First-principles data

B3LYP-D4/C-PCM gives the second transition state (TS2) of neutral aqueous hydrolysis of the Si–N bond in the Si3N4 cluster model Si(NH2)3–NH2 (2 further explicit waters, in pure water, associative path; at this point: Si-N breaks) a length of the Si–N bond to the leaving group of 2.570 Å and an absolute value of the imaginary frequency of 120 cm-1.

rev-vdW-DF2 with spin-orbit coupling predicts that a parallel bilayer of GaSe-type AlSe on GaSe in AbbA BccB stacking (stacking order: bottom → top, anions: uppercase, in-plane lattices: strained to match) (remark: not checked against measurements) has a VB maximum position w.r.t. the vacuum above the slab (at 0.14 of the Γ→K segment) of -5.684 eV, a share of the VBM partial charge density in layer 1 from the bottom of 61 %, a share of the VBM partial charge density in layer 2 from the bottom of 39 %, a conduction band minimum at M relative to the top vacuum level of -4.104 eV, a wavefunction weight on layer 1 from the bottom at the conduction band edge E_c of 29 % and a wavefunction weight on layer 2 from the bottom at the conduction band edge E_c of 71 %.

r²SCAN + transition-state theory with a kT/h prefactor predicts that the oxygen vacancy near the interface between amorphous Al2O3 and ZnO(11-20) (5.3 Å into the amorphous Al2O3 from interface 1, total charge 0, reaction: the O vacancy + H2 → 2 H on its cations) (remark: one path at one site in one model; not checked against measurements) has a common logarithm of the forward rate coefficient in s⁻¹, with zero-point correction, at 125 °C of 5.6, a common logarithm of the forward rate coefficient in s⁻¹, with zero-point correction, at 400 °C of 8.8, a log10 of the ZPE-corrected reverse rate constant in s⁻¹ at 125 °C of -9.0 and a log10 of the ZPE-corrected reverse rate constant in s⁻¹ at 400 °C of 0.2.

HSE06 hybrid DFT gives interstitial O near the interface of amorphous HfO2 on amorphous SiO2 (3.4 Å into the amorphous HfO2 from interface 2, bonded to 2 O at charge +2, bonded to 4 Hf at charge -2) (remark: one site in one model; includes a wider rearrangement of the stack; the defect moves or rebonds away from this site; this method missed its lab check) a 0/-2 trap level above the valence band edge of amorphous HfO2 of 2.14 eV, a depth of the (0/-2) defect level below the conduction band edge of amorphous HfO2 of 3.42 eV, a 0/-2 trap level above the valence band edge of amorphous SiO2 of 2.66 eV and a depth of the (0/-2) defect level below the conduction band edge of amorphous SiO2 of 4.81 eV.

HSE06 hybrid DFT predicts that interstitial N in monoclinic ZrO2 [P21/c] (net spin 0 μB at charge +1 and 1 μB at charge 0, in a metastable form at charge +1) (remark: a lower electronic state was found; one charge is never the lowest (negative U); one vibration describes it poorly; from an extrapolated curve; such values missed their lab check) has a Huang–Rhys factor on the q = 0 potential energy surface, starting from the q = +1 structure of 120.

r²SCAN ΔSCF predicts that a Zn atom (with a share of the trapped electrons; neighbours O at 1.99, 2.00 and 2.06 Å; nearest metal Ga at 2.56 Å; 4.32 Å from the defect) at interstitial H (charge -1; as a hydroxyl; nearest metals Ga at 2.4 Å, Ga at 2.4 Å, Ga at 2.7 Å, Zn at 2.8 Å and Ga at 3.1 Å) in amorphous GaZnO_x (Ga/Zn = 2/1) (remark: not checked against measurements; a learned potential made the glass; metals trap two of the electrons; includes a lasting rearrangement of the glass; without the cell's charged background, about 0.2 eV higher per unit of positive charge) has a Zn 2p binding energy relative to the average for zinc in the defect-free film of -0.34 eV.

r2SCAN meta-GGA gives a freestanding (110) thin film (t = 2.92 nm) of PtAl2 [Fm-3m, No. 225] (14-layer slab) a separation of atomic planes 1 and 2 from the top after relaxation of 1.989 Å, a separation of atomic planes 2 and 3 from the top after relaxation of 2.082 Å and a separation of atomic planes 3 and 4 from the top after relaxation of 2.086 Å.

RPBE//rev-vdW-DF2 predicts that the dissociation of adsorbed SiHCl into adsorbed SiCl and H on Co/Si-terminated CoSi(100) at a preadsorbed Si coverage of 13.7 nm⁻² (1.17 nm² of surface per periodic cell) (remark: not checked against measurements; the surface itself rearranges) has a reaction energy at infinite separation of the adsorbed species of -0.74 eV.

r²SCAN+rVV10 predicts that tetragonal P42/nmc HfO2 with Al and Mo substituting 6.25% and 3.12% of the cations, respectively (σ = 0, single SQS configuration, Hf29Al2MoO64) (remark: not checked against measurements; the tetragonal cell is distorted, and is tetragonal only on average) has a direction-averaged optical permittivity of 4.70.

LAK with a full core hole on r²SCAN geometries gives an O atom (neighbours In at 2.09 Å (which has 6 O), In at 2.10 Å (5 O), In at 2.29 Å (6 O), In at 2.29 Å (5 O)) in amorphous multicomponent oxide with In, Ga and Zn cations in a mole ratio of 3:1:1 (sample 8, generated by quenching, no defect introduced, smeared by 1 eV, energy axis anchored to the peak position measured for ZnO) (remark: not checked against measurements; a learned potential made the glass) an O K-edge absorption intensity at the top of peak 1 of 3 (as a cross section) of 1.10 Mb, an oxygen K-edge photoabsorption cross section at peak 2 of 3 of 0.74 Mb and an O K-edge XAS peak height (absolute cross section, 3rd of 3 peaks) of 0.37 Mb.

r²SCAN + T-matrix and Boltzmann transport gives chromium at an interstitial site in 2H-AlN (q = +3, S = 3/2, without phonon–carrier scattering, orientational average) (remark: this method missed its lab check on dopants that give free carriers; the defect's scattering is probably a little low; leaves out scattering by the defect's spin or reorientation) a lattice contribution to the thermal conductivity at 300 K with 1 × 10¹⁷ defects per cm³ of 344 W/m·K, a phonon thermal conductivity at 300 K and a defect density of 1 × 10¹⁸ cm⁻³ of 336 W/m·K, a lattice thermal conductivity κ_l (300 K, 1e19 defects/cm³) of 282 W/m·K, a 300 K lattice thermal conductivity at a defect density of 1E20 cm-3 of 142 W/m·K and a phonon heat conductivity for 1 × 10²¹ defects per cubic centimeter at 300 K of 48.9 W/m·K.

BEEF-vdW on rescaled rev-vdW-DF2 geometries gives Pt substituting for one Mo atom at a depth of 2.4 Å in Si-terminated hexagonal MoSi2(10-11) (remark: the same calculation in rev-vdW-DF2 missed its lab check on pure metals) a substitution energy of Pt for Mo relative to bulk Pt and bulk Mo of 0.62 eV and an energy change on moving the impurity to this site from an equivalent site 4.6 Å below the surface of -0.73 eV.

r²SCAN ΔSCF on r²SCAN+rVV10 geometries predicts that a C atom (in C5MoO5; bonded to O and Mo, and to 3 Ta of the surface; one of 3 alike) of the adsorbed product of the step Mo(CO)6 → Mo(CO)5* + CO* on uncovered (110) face of tantalum (adsorption density 0.81 nm⁻²) (remark: its lab check passed, but had no case like this; the product may have lower forms) has a C 1s core-level binding energy (CLBE, Fermi-level reference, aligned to one measured peak) of 284.33 eV.

LAK + defect scattering theory predicts that fluorine at an interstitial site in CoSi2 [Fm-3m, No. 225] (displacing one Co atom from its lattice site) (remark: not checked against measurements; less reliable, as a host atom has left its site) has a Δρ_0/c in the dilute limit of 28.1 μΩ cm per at.%.

ωB97X-D3(BJ) gives gaseous Mo(BCl2O)Cl4 a μ of 0.93 D.

r2SCAN meta-GGA gives GaP (F-43m) with a substitutional tellurium concentration of 1.5×10²¹ cm⁻³ (6.25% of the phosphorus sublattice) (periodic neutral impurities, r2SCAN lattice of the undoped host, spin-orbit coupling neglected) (remark: not checked against measurements) a band velocity at the Fermi surface normalized to the undoped band's (corrected for the dopant array's band folding) of 1.01, an unfolded spectral weight at the Fermi wave vector k_F of 95 %, a relative Te weight in the band's Fermi-surface states of 3.5 % and a projected weight of the undoped band on the atom to be replaced, at the Fermi surface of 2.5 %.